Computed values

* Bi2Sb2Te3 (R-3m), Bi-site As (AsBi), 1 in 8: r2SCAN energy of substitution 0.10 eV
* Ni2Ag2In5Bi (P3m1), In-site Ga (GaIn) (6-fold site), 1 in 15: AM05 (remark: doubtful: it includes the strain energy of another functional's geometry) energy of substitution -0.22 eV
* HgSe (P42/mnm), Hg-site Cu (CuHg), 1 in 16: r2SCAN energy of substitution 0.59 eV
* YSc3In2N6 (Pm), Pb substituting for In (site 2 of 2), 1 in 4: PET-MAD-S 1.6 (machine-learned potential) energy of substitution 2.15 eV
* SnGeSeTe (Cm), P substituting for Se, 1 in 9: r2SCAN (remark: doubtful: it includes the strain energy of another functional's geometry) energy of substitution 0.95 eV
* InAl3B2As6 (P1), zinc at the boron position (site 1 of 2), 1 in every 8 substituted: r2SCAN (remark: doubtful) energy of substitution -1.95 eV
* W3RhB3 (Cmcm), S substituting for B (next to 2 B), 1 in 18: PBEsol energy of substitution 3.56 eV
* cinnabar-type HgO, Hg-site Ge (GeHg), 1 in 12: r2SCAN (remark: doubtful: it includes the strain energy of another functional's geometry) energy of substitution -1.74 eV
* InNbO4 (P2/c), Ag substituting for Nb, 1 in 4: HSE06 (remark: doubtful: it includes the strain energy of another functional's geometry) energy of substitution 13.86 eV
* Zn5SSe3Te (R3m), S-site Br (BrS), 1 in 4: PET-OMat-S (machine-learned potential) energy of substitution 0.64 eV
* Au5Ag5Al2 (C2/m), Al-site Hg (HgAl), 1 in 6: r²SCAN+rVV10 energy of substitution 0.78 eV
* Ti2AgAl3 (R-3m), Al-site Hg (HgAl), 1 in 12: r²SCAN+D3(BJ) (remark: doubtful: it includes the strain energy of another functional's geometry) energy of substitution 1.05 eV
* CaZnTeO5 (C2/c), Zn-site Cd (CdZn), 1 in 4: r2SCAN energy of substitution 1.49 eV
* Cd3Zn5S5Se3 (Pm), Se-site Bi (BiSe) (next to 3 Cd and 1 Zn), 1 in 6: r²SCAN+rVV10 energy of substitution 2.89 eV
* ordered Ga0.625Al0.375As (R3m), Al-site Be (BeAl) (site 2 of 3), 1 in 9: r²SCAN+rVV10 (remark: doubtful) energy of substitution 1.25 eV
* AuAg3 (I4/mmm), Au-site Hg (HgAu), 1 in 8: PET-MAD-S 1.6 (machine-learned potential) energy of substitution 0.22 eV